DFT results

| Crystal | Symmetry | System | experiment | Method | Remark | Result |
|---|---|---|---|---|---|---|
| Ir$_6$Zr$_2$B | Fm$\bar{3}$m | - | - | WC | doubtful: it includes the strain energy of another functional's geometry | formation energy -0.8 eV/atom |
| Hg$_3$S$_2$Se | P3m1 | (11$\bar{2}$0)-oriented surface, 6.3 Å slab | - | r²SCAN+D4 | - | calculated bandgap 1.0 eV |
| Al$_2$IrTi | I$\bar{4}$m2 | (100)-oriented surface, 9.7 Å slab | - | r²SCAN+SOC | - | calculated bandgap 0.0 eV |
| W$_3$Ta$_{13}$ | Amm2 | neutral O$_{\mathrm{i}}$ defect, Ta-rich case, periodic cell with 32 atoms | - | PBEsol | - | E$_f$ -3.7 eV |
| Al$_3$Ag$_4$ | P1 | neutral B$_{\mathrm{i}}$ defect, Al-rich case, periodic cell with 28 atoms | - | HSE06 | doubtful: it includes the strain energy of another functional's geometry | E$_f$ 1.1 eV |
| Cu$_3$FeZr$_4$ | P4/mmm | neutral V$_{\mathrm{Fe}}$ defect, 32 atoms per supercell, pure elements as reference | - | SevenNet-l3i5 (machine-learned potential) | - | E$_f$ 1.5 eV |
| InAsS$_3$ | Immm | - | - | revTPSS | doubtful: it includes the strain energy of another functional's geometry | formation energy 0.0 eV/atom |
| ordered ScP$_{0.5}$Sb$_{0.5}$ | P4/mmm | - | - | r2SCAN | - | calculated bandgap 0.0 eV |
| Hg2Zn5Se2Te5 | P1 | neutral Se vacancy (next to 1 Hg and 3 Zn), 28-atom cell, from the pure elements | - | PET-OMat-S (machine-learned potential) | doubtful: a label or description may not fit the structure that was computed | E$_f$ 1.6 eV |
| ScAsS$_3$ | Pnma | Sn$_{\mathrm{As}}$ defect, site fraction 1/8 | - | HSE06+D3(BJ) | doubtful | calculated maximum gap around the Fermi energy 0.590 eV |
| CaPtP | Pmc21 | - | - | PET-OMat-S (machine-learned potential) | - | formation energy -1.1 eV/atom |
| ZnSiO$_3$ | Ibam | Sn$_{\mathrm{Si}}$ defect, with 25% tin | - | evGW0@r²SCAN | - | calculated maximum gap around the Fermi energy 5.702 eV; calculated energy of the lowest unoccupied state relative to the highest occupied state 5.702 eV |
| Ga$_2$PtZr | Pnma | (001)-oriented surface, 4.9 Å slab | - | HSE06 | - | calculated bandgap 0.0 eV |
| HfY$_2$N$_3$ | P$\bar{3}$m1 | neutral Y$_{\mathrm{Hf}}$ defect, 24-atom supercell | - | MS-B86bl | - | DOS near E$_F$ (about ±0.4 eV) 0.147 states/eV per atom |
| Au$_3$Yb | Pmmn | (100)-oriented surface, 7.4 Å slab | - | PBEsol | - | work function φ 4.1 eV |
| WRh3 | P63/mmc | Au substituting for W, 1 in 6 | - | r2SCAN | - | DOS near E$_F$ (about ±0.4 eV) 0.837 states/eV per atom |
| Sb$_2$Se$_2$Te | R3m | Au$_{\mathrm{Sb}}$ defect (next to 6 Se), site fraction 1/14 | - | OFR2 | doubtful: it includes the strain energy of another functional's geometry | substitutional energy 1.2 eV |
| CuS$_2$ | Pa$\bar{3}$ | neutral Cu$_{\mathrm{S}}$ defect, 24-atom supercell | - | PBEsol | doubtful: the average over energy may be far from the value at the Fermi level itself, and can even change the other way | DOS near E$_F$ (about ±0.4 eV) 0.494 states/eV per atom |
| CdAg$_2$SiS$_4$ | I$\bar{4}$2m | (100)-oriented surface, 8.3 Å slab | - | HSE06 | - | surface energy 0.7 J/m^2 |
| Pt$_4$La$_3$ | R$\bar{3}$ | Co$_{\mathrm{Pt}}$ defect (site 2 of 3), site fraction 1/16 | - | PBEsol | - | substitutional energy 2.2 eV |
| Ni$_3$Co$_5$ | I$\bar{4}$m2 | Zn$_{\mathrm{Co}}$ defect (next to 6 Co and 6 Ni), site fraction 1/20 | - | r2SCAN | - | DOS near E$_F$ (about ±0.4 eV) 0.864 states/eV per atom; spin polarization near the Fermi level -68.70 %; net spin magnetic moment per cell 42.71 μB; largest single-site spin moment (m$_{max}$) 1.985 μB |
| Sn$_4$Au$_3$U$_3$ | I$\bar{4}$3d | neutral V$_{\mathrm{Sn}}$ defect, 40 atoms per supercell, pure elements as reference | - | PBEsol | not the ground state | E$_f$ 2.3 eV |
| Rb4IrO4 | I4/m | (100) surface, 4.1 Å film | - | HISS | not the ground state | largest single-site spin moment (m$_{max}$) 1.501 μB |
| GaLaSe$_2$ | Pmc2$_1$ | neutral V$_{\mathrm{La}}$ defect, 32-atom supercell | - | vdW-DF2 | - | calculated maximum gap around the Fermi energy 0.646 eV; calculated energy of the lowest unoccupied state relative to the highest occupied state 0.000 eV |
| AlIn$_2$As$_2$Sb | Cm | (010)-oriented surface, 6.5 Å slab | - | TASK | - | CBM depth below vacuum 4.1 eV |
| TaSe$_2$ | R$\bar{3}$m | atomically thin sheet, 3 monolayers | bulk TaSe2 (2H, P63/mmc): band gap 0 eV (a metal, no gap) | HSE06+D3(BJ) | - | calculated bandgap 0.0 eV |
| AlZr$_2$Si$_2$ | - | slab cut parallel to the (100) plane, film thickness ~8 Å, plane indexed on the ordered lattice, In replacing the outermost Al atoms | - | PBEsol | - | mean NN distance 2.609 Å; thickness excluding van der Waals radii 6.851 Å; shortest interatomic distance between a substituted site and the remainder of the film 2.844 Å |
| Al$_3$Pd$_4$Hf | R$\bar{3}$m | (11$\bar{2}$0)-oriented surface, 11.0 Å slab | - | r2SCAN | - | DOS near E$_F$ (about ±0.2 eV) 0.445 states/eV per atom |
| In2ZrCl6 | C2/m | (001) surface, 17.2 Å film | - | SOGGA | - | ionization potential (IP) 6.6 eV |
| Cu$_2$Ni$_5$Ti | I4/mmm | (100)-oriented surface, 3.6 Å slab | - | r2SCAN | - | work function φ 4.7 eV |
| LaRhPdSbAs | P4/nmm | (100) surface, 8.9 Å film | - | HSE06 | - | work function φ 4.2 eV |
| CaSe$_2$O$_5$ | C2/c | neutral Cu$_{\mathrm{i}}$ defect, 32-atom supercell | - | HSE06 | - | maximum change in position of a host atom 1.260 Å |